Simulation summary

rev-vdW-DF2 gives the band of the antisymmetric Hf-O stretch of O bonded to three Hf and Mo (mixed with the Hf-O stretch of O bonded to Hf and Mo; Mo-O stretch of O bonded to three Hf and Mo; one mode per cell) at the reacting site before the step O-MoO2Cl* + H2O → O-MoO2(OH)* + HCl (earlier: MoO2Cl2 binds at O-H and loses Cl as HCl) on hydroxyl-terminated monoclinic HfO₂(1̄11) with 2.3 terminal and 2.3 bridged OH per nm² (computational cell 1.3 nm² in area) (remark: not checked against measurements; less sure, as it couples to atoms that were held) an integrated IR absorption intensity per cell, polarised along the surface normal of 0.2 km/mol.

LAK on r²SCAN geometries predicts that an H atom (neighbours Ga at 1.57 Å (which has 3 O), Zn at 1.95 Å (4 O); nearest O at 2.36 and 2.57 Å) at an O vacancy with one H 3.3 Å away (charge 0; as H on metal; the missing O was bonded to 1 Ga and 3 Zn; the metals nearest to the vacant site are Ga at 1.7 Å, In at 1.9 Å, Zn at 2.2 Å, Ga at 3.3 Å and In at 3.8 Å) in a-InGaZnO (In:Ga:Zn = 3:2:1) (remark: a learned potential made the glass; this form is never the stable one in HSE06) has a l = 0 component of the spin population in the atom's PAW augmentation sphere of 0.002 electrons.

LAK with a full core hole on r²SCAN geometries predicts that an O atom (neighbours Ga at 1.93 Å (which has 6 O), Ga at 1.94 Å (5 O), In at 2.04 Å (5 O)) in amorphous In-Ga oxide (In:Ga = 3:1) (defect-free, quenched sample 5, 1 eV broadening, energy scale calibrated to ZnO's measured peak) (remark: not checked against measurements; a learned potential made the glass) has a maximum cross-section σ_max of the 1st of 2 O K-edge absorption peaks of 1.22 Mb and a σ_abs at O K-edge peak 2 of 2 of 0.70 Mb.

HSE06 gives amorphous indium tin oxide (In:Sn = 5:1 in atomic ratio) with interstitial hydrogen (average of 11 sites surrounded by 2 In, Fermi energy at the CBM, chemical potential from ½H₂) (remark: a learned potential made the glass; not checked against measurements) a formation energy E_f of the -1 charge state (-1 state restricted to the hydride) of 1.65 eV.

HSE06 on r²SCAN geometries predicts that an extra Co atom in phosphosilicate glass with one P to eight Si (mean over cells' lowest sites) (remark: not checked against measurements; the glass is a bond-switching model; charge or spin leaves the guest in some cells; an electronic state is unsure; inside a band) has a (3+/2+) CTL above the VBM of -0.98 eV.

DD-r²SCAN gives Sr_Ga in monoclinic gallium oxide (6-fold O-coordinated Ga site, mean distance 2.00 Å, total magnetic moment 1 μB for q = 0 and 0 μB for q = -1) (remark: the same atoms are lower as another defect; such barriers missed their lab check, and real ones can be far lower) an electron capture barrier Eb (classical, CCD, initial charge state q = 0) of 1.02 eV and an Eb (Marcus), electron capture, q = 0 of 1.33 eV.

ωB97M-V//r²SCAN+rVV10 gives the etch step (*N)2(*NH)Si(NH2) + HF(g) + NH3(g) → (*N)(*NH)SiF(NH2) + *NH + NH3(g) (HF breaking the Si-N back bond (to *N), with NH3 as the proton's relay) on β-Si₃N₄(0001) with surface densities of 6.0 NH₂/nm² and 6.0 NH/nm² (periodic surface cell, 1.50 nm² in area) (remark: not checked against measurements; a better way to the gas may need less) a product desorption energy of 0.31 eV.

HISS + transition-state theory with r²SCAN prefactors predicts that interstitial H in amorphous In-Ga-Zn oxide (In:Ga:Zn = 5:1:3) (remark: a learned potential made the glass; the activation energy is too high, to judge by measurements) has a sample-to-sample σ of the diffusion activation energy Ea(D), charge +1, temperature range 100–400 °C of 0.25 eV.

HSE06 gives N_O near the a-HfO₂/a-In₃GaZn₂O₈ interface (mixed Ga/In/Zn coordination (1/2/1), 6.4 Å inside a-In₃GaZn₂O₈ from interface 1) (remark: one site in one model; a metastable level; the glass itself may hold the carrier; includes a wider rearrangement of the stack; not converged with the cell's size; its depth differs with its charge; this method missed its lab check) a (+4/+3) charge transition level above the VBM of amorphous In₃GaZn₂O₈ of 1.54 eV, a trap level (+4/+3) below EC of a-In₃GaZn₂O₈ of 0.72 eV, a (+4/+3) charge transition level above the VBM of amorphous HfO₂ of 1.70 eV and a trap level (+4/+3) below EC of a-HfO₂ of 3.86 eV.

r²SCAN+rVV10 predicts that the etch step (*O)Si(OH)3 + H2O(g) → *OH + Si(OH)4(g) (H2O breaking the last Si-O back bond; once the site has reacted with 2 H2O) on NH₂-terminated α-cristobalite SiO₂(101) at 4.9 NH₂ nm⁻² (simulation box with 1.63 nm² in-plane area) (remark: the surface is metastable, as it has a lower form) has an E_HOMO (slab, before reaction, vs. vacuum) of -6.04 eV, a pre-reaction lowest unoccupied energy level of the slab with respect to vacuum of -0.64 eV and a transition-state shift in the cell's outward dipole moment, referenced to the surface before the step of -0.41 e Å.

r²SCAN ΔSCF on r²SCAN+rVV10 geometries predicts that a surface N atom (bonded to 3 Ga, and to O of the adsorbate; 0.1 Å below the adsorbate-free surface's top heavy atom) beside reacted RuO4 (split into O3Ru (on Ga and N) and O (on Ga)) on clean GaN(101̄0) (surface coverage 1.01 nm⁻²) (remark: its lab check passed, but had no case like this; other products may be lower) has an initial-state part of BE(N 1s) − BE(substrate N 1s) of 1.74 eV.

rev-vdW-DF2 gives Si₂Cl₆* on CH₂CHCH₂-precovered Ni-terminated δ-Ni₂Si(100) (cell axes ordered b < a < c, 1.9 CH₂CHCH₂ per nm²) (slab area 1.05 × 10⁻¹⁴ cm² per cell) (remark: this method missed its lab check on clean surfaces) an adsorption energy, with more negative values meaning stronger binding of -1.03 eV and a coverage-induced change in adsorption energy from the clean surface (positive if weaker) of 0.07 eV.

TASK on r²SCAN geometries predicts that crystalline GaAlAs₂ (P-4m2) with 6.8×10²⁰ cm⁻³ of Se impurities at 3.12% As-site occupancy (periodically doped ordered alloy, neutral impurities, r2SCAN cell parameters from before doping, excluding SOC) (remark: not checked against measurements) has a free-electron density normalized to the dopant density (n/N_dop) of 1.

TASK on r²SCAN geometries gives AlAs (F-43m) with O on 1.56% of the As sites (3.4×10²⁰ cm⁻³) (periodic array of neutral dopants, at the undoped r2SCAN lattice, site symmetry 3m, no spin-orbit coupling) (remark: not checked against measurements) an EV(doped) − EV(undoped) with the host cores aligned of -0.009 eV, a spectral weight retained by the valence band edge of 94 %, an O character of the VBM of 0.2 %, a valence band edge spin splitting (minority minus majority) of 0.006 eV, a host-core-aligned shift of the conduction band minimum (CBM) with doping of 0.036 eV and a spectral weight retained by the conduction band edge of 84 %.

HSE06 gives oxygen interstitial close to the amorphous HfO₂/amorphous InGa₃Zn₂O₈ interface (in a-InGa₃Zn₂O₈, 1.1 Å from interface 1, nearest neighbours 1 Hf + 1 O (q = +2) and 1 Ga + 1 Hf + 1 In (q = -2)) (remark: one site in one model) a M_tot (spin) for charge state -2 of 0.00 μB, a d(O–Ga), shortest bond of the O atom, q = -2 of 1.889 Å and a Q(O) from IAO analysis, charge state -2 of -0.78 e.

harmonic transition-state theory on r²SCAN+rVV10//rev-vdW-DF2 predicts that the reaction HfCp2(NH)Cl* → HfCp2(NH)* + Cl* on Hf/N-terminated HfN(100) (remark: the same calculation in rev-vdW-DF2 missed its lab check on barriers; an adsorbate's ring lies on the surface, and has nearly left its metal) has a log10 of the reverse rate constant in s⁻¹ at 300 °C, per site at unit coverages of 5.1.

ωB97X-D3(BJ) predicts that the abstraction reaction SiH₂Cl₂ + F → SiHCl₂ + HF in the gas phase has a r(F–H) for the bond formed in the second product of 0.93 Å, a MBO of the newly formed F–H bond in product 2 of 0.97 and a Hirshfeld charge of the fluorine atom in the second product of -0.22 e.

r²SCAN+rVV10//rev-vdW-DF2 predicts that the reaction TiCpCl3* + SiI3* → TiCpCl2* + SiClI3* on Si-terminated C49-TiSi2(021) (axes a < c < b) (remark: the same calculation in rev-vdW-DF2 missed its lab check; an adsorbed state has a lower form, perhaps behind a barrier; the surface itself rearranges; an adsorbate has partly split; only an estimate, as no saddle converged; further bonds break past the saddle) has a reaction barrier referenced to the separately adsorbed reactants of 0.71 eV.

PBE0-D3(BJ) on r²SCAN+rVV10 geometries predicts that the reaction Si-O + NH3 → Si-NH2 + H-O of one molecule with one Si-O bond in a-Hf₂Si₂O₅N₂ (one typical site, d(Si–O) = 1.59 Å, ∠Si–O–Hf = 129°, attacked Si coordination 4 O, leaving O coordination 1 Si + 1 Hf) (remark: barely checked against measurements; a learned potential made the glass; other bonds change too; probably about 0.2 eV too low, to judge by coupled cluster on molecules; the search is unsure in glasses with a metal; the highest of 2 saddles; includes the molecule's move from another atom, where it may react more easily; a higher saddle may lie on the way) has an Ea (from the molecule's lowest state next to the bond) of 1.63 eV.

GGA-PBEsol predicts that Hf₀.₅Zr₀.₅O₂ (polar orthorhombic Pca2₁) doped with Ba on 3.12% of the cation sublattice and charge-balanced by vacancies on 1.56% of O sites ((111) film, 0% biaxial strain, Zr₁₆Hf₁₅BaO₆₃ SQS cell, homogeneous polarization switching with polar and spacer layers interchanged) (remark: not checked against measurements) has a polarization switching barrier of 62.6 meV per formula unit, an end-point energy difference of the switching path (final minus initial) at fixed dopant arrangement of 26.9 meV per formula unit and a Psp (half the switching charge along c) of 49.6 μC/cm2.

ωB97M-V/SMD//B3LYP-D4 gives the third transition state in the aqueous cleavage of the Ge-Ge bond of Ge(OH)2-Ge on an edge of a ten-atom cage cut from germanium and capped with H, as on a (100) face (a cluster model of germanium) by F⁻ (3 further explicit waters, etchant at 1 mol/L, associative path; at this point: H transfer) a charge of the central Ge in Knizia's intrinsic atomic orbital scheme of 1.39 e and a q_IAO(leaving Ge) of -0.17 e.

r²SCAN+rVV10 predicts that an N atom (bonded to 2 C and Si, and to Al of the surface) of intact adsorbed SiMe3(NMe2) on AlN(0001) with 75% F coverage relative to the top-layer Al sites (surface coverage 1.00 nm⁻²) (remark: the slab has an unscreened polarization field; a bond of the surface opens) has a smallest bond length d(N–C) of 1.51 Å, a largest bond length d(N–C) of 1.52 Å, a length of the N–Si bond of 1.91 Å, a N(adsorbate)-Al(surface) bond distance of 2.08 Å and a height z (z = 0 at the top heavy atom of the adsorbate-free surface) of 0.5 Å.

PW6B95-D3(BJ)//ωB97X-D3(BJ) predicts that an intermediate of the gas-phase ligand exchange NbCp(CO)4 + AlCl3 → NbCl(CO)4 + AlCpCl2 (singlet, with both the reactant and the product bonds) (remark: not checked against measurements) has an enthalpy relative to the separated reactants at 298 K of 1.9 kJ/mol.

r²SCAN+rVV10 on rev-vdW-DF2 geometries gives an ordered monolayer of the carboxylic acid C19H38O2 (R-COOH → RCOO* + ½ H2, R = octadecyl) on bare Re(0001) (4.36 molecules per nm², 2 per cell) (remark: not checked against measurements) a SAM formation energy per molecule vs the unfunctionalized surface and gas-phase precursor (negative if exothermic) of -3.02 eV and a work function of the bare surface of 5.17 eV.

LAK on r²SCAN geometries gives a Zn atom (bonded to 4 O; 2.33 Å from the defect) at interstitial H (charge -1; as a hydroxyl; nearest metals Zn at 2.3 Å, In at 2.4 Å, Zn at 2.5 Å, Zn at 2.6 Å and In at 3.1 Å) in amorphous indium-zinc oxide (1:2 In:Zn) (remark: such values missed their lab check; a learned potential made the glass; it may ionize in a larger cell; metals trap two of the electrons, and in HSE06 such forms are almost never as stable as charge +1; includes a lasting rearrangement of the glass) a nuclear quadrupole coupling constant C_Q of ⁶⁷Zn of -11.8 MHz.

r²SCAN predicts that rhodium interstitial in amorphous Ga₂O₃ (averaged over the lowest-energy site in each cell) (remark: not checked against measurements; a learned potential made the glass) has a (3+/2+) CTL above the VBM of 0.89 eV and a (2+/+) CTL above the VBM of 1.60 eV.

LAK on r²SCAN geometries gives an H atom (of a hydroxyl; nearest O at 0.999 and 1.72 Å; its O has Ga at 1.89 Å (which has 4 O), Zn at 2.03 Å (4 O)) at interstitial H (charge +1; as a hydroxyl; nearest metals Ga at 2.4 Å, Zn at 2.4 Å, Zn at 2.5 Å, Zn at 2.9 Å and Zn at 3.0 Å) in amorphous Ga-Zn oxide (Ga:Zn = 1:2) (remark: such values missed their lab check, which had only other elements; a learned potential made the glass; includes a lasting rearrangement of the glass) a C_Q (e²qQ/h) of ²H of 0.195 MHz and a ηQ of 0.13.

RPBE//rev-vdW-DF2 predicts that C₂H₅/Mo(110) with 2.3 EtCp nm⁻² preadsorbed (slab area 1.75 × 10⁻¹⁴ cm² per cell) (remark: the same calculation in rev-vdW-DF2 missed its lab check on clean surfaces; the clean surface's cell may differ in width) has a coverage-induced change in adsorption energy from the clean surface (positive if weaker) of 0.84 eV.

BEEF-vdW on rev-vdW-DF2 geometries predicts that an ordered monolayer of the amine C10H6F17N (R-NH2 → RNH2*, R = 1H,1H,2H,2H-perfluorodecyl) on bare Rh(111) (3.22 molecules per nm², 2 per cell) (remark: not checked against measurements) has a SAM formation energy per molecule vs the unfunctionalized surface and gas-phase precursor (negative if exothermic) of -1.56 eV and a work function of the bare surface of 5.36 eV.

DD-r²SCAN gives Al on Mg's site next to Li on Mg's site in MgO (Fm-3m) (in its lowest form at each charge) (remark: the supercell may bias an open shell's anisotropy; not checked against measurements) a lowest eigenvalue of the elastic dipole tensor in charge state +1, with the Fermi level at the VBM (positive for lattice expansion) of -4.1 eV, a middle of the three eigenvalues of the elastic dipole P, charge state q = +1, Fermi level pinned at the VBM, P > 0 for expansion of -3.6 eV and a largest principal value of the elastic dipole tensor in charge state +1 with the Fermi level at the VBM (positive for lattice expansion) of -2.3 eV.

TASK predicts that oxygen interstitial close to the amorphous Al₂O₃/amorphous InGaZnO₄ interface (3.0 Å from interface 2 on the amorphous InGaZnO₄ side, bonds to 1 In, 1 O, 1 Zn in charge state 0 and to 1 Al, 2 In, 1 Zn in charge state -2) (remark: one site in one model; includes a wider rearrangement of the stack; not converged with the cell's size; its depth differs with its charge; the same calculation in HSE06 missed its lab check) has an effective electron correlation energy, U_eff, of the defect in charge state -1 of 0.12 eV.

r²SCAN predicts that an O atom (of a hydroxyl; neighbours Zn at 1.96 Å (which has 4 O), Zn at 2.00 Å (4 O), Zn at 2.21 Å (4 O); H at 0.979 Å; 0.98 Å from the defect) at interstitial H (charge +1; as a hydroxyl; nearest metals Zn at 2.4 Å, Zn at 2.4 Å, Zn at 2.6 Å, Ga at 2.8 Å and Zn at 2.8 Å) in a-InGaZnO (In:Ga:Zn = 1:3:6) (remark: not checked against measurements; a learned potential made the glass; includes a lasting rearrangement of the glass; without the cell's charged background, about 0.2 eV higher per unit of positive charge; with the core hole its sign may differ) has an initial-state oxygen 1s core-electron binding energy minus its mean value in the film without defects of 1.17 eV and a ΔEB(O 1s, initial state) with respect to the same site in the defect-free cell of 1.82 eV.